Computed values

## Ru2Pt (I4/mmm)
DFT (r2SCAN) results
average DOS within approximately ±0.2 eV of the Fermi level: 0.851 states/eV per atom
mean carrier speed at the Fermi energy: 5.609 10⁵ m/s
unscreened plasma energy averaged over polarisation directions: 7.781 eV
ħω_p,ab: 8.570 eV
bare c-axis plasma frequency ωp,c: 5.894 eV
mean ρ0 × λ over crystal directions: 5.468 10⁻¹⁶ Ω m²